Sc6Zr3SO2 [C2/m] by DFT (LDA) (remark: doubtful: it includes the strain energy of another functional's geometry) → mixing enthalpy with respect to Cmmm Sc2ZrO and Cmmm Sc2ZrS 33.80 meV atom⁻¹